CaPS3 (R-3) by DFT (LDA) => electron effective mass 1.05 m₀
Ca2Al7GaO14 (P1) by DFT-r2SCAN => electron effective mass 0.43 m₀
K3LuBr6 (C2/m) by rev-vdW-DF2 => electron effective mass 0.37 m₀
K2Ca2SbBi (P4mm) by DFT-PBEsol => electron effective mass 0.20 m₀
In2Ga2TeSeS2 (Cm) by r2SCAN+D3(BJ) => electron effective mass 0.19 m₀
Cs4AuBr3 (Cmmm) by LDA (VWN) => electron effective mass 0.61 m₀
CaAgBiO4 (I-4) by DFT-PBEsol => electron effective mass 0.42 m₀
Cs2KOI (P4/mmm) by DFT-PBEsol => electron effective mass 0.33 m₀
ordered MgS0.25Te0.75 (Amm2) by r2SCAN+D3(BJ) => electron effective mass 0.28 m₀
SrH2PbO2Br2 (Cm) by DFT-PBEsol => electron effective mass 0.53 m₀
CuAgZnGeS4 (I-4) by PBEsol+D3(BJ) => electron effective mass 0.12 m₀
Pb2Cd2S3Se (R-3m) by DFT-r2SCAN => electron effective mass 0.21 m₀
ordered FeAl1.5Ga0.5 (C2) by DFT-HSE06 => electron effective mass 1.06 m₀
K2YBiSe4 (P2/m) by r2SCAN+D3(BJ)-ATM => electron effective mass 0.36 m₀
Mg3HfZrTiN6 (C2) by DFT-r2SCAN (remark: doubtful) => electron effective mass 0.42 m₀
ordered Mg0.2Cd0.8Te (I-4m2) by DFT-PBEsol => electron effective mass 0.08 m₀
Cd6TiO8 (Fm-3m) by LDA+U (remark: doubtful: the gap is so narrow that the bands may be inverted) => electron effective mass 0.21 m₀
K2OsO2BrCl3 (Fmm2) by DFT-r2SCAN (remark: doubtful) => electron effective mass 5.69 m₀
Al2TeS2 (Cc) by DFT-r2SCAN => electron effective mass 0.43 m₀
Cs2PdS2 (Immm) by mBEEF => electron effective mass 1.48 m₀
Ag2GaAlO4 (Pmma) by r2SCAN+D3(BJ)-ATM => electron effective mass 0.43 m₀
Ga2B2As3Sb (Cm) by DFT-HSE06 => electron effective mass 0.34 m₀
SrBiS2Cl (C2/m) by DFT-HSE06 => electron effective mass 0.39 m₀
ReSSe (F-43m) by LAK => electron effective mass 0.42 m₀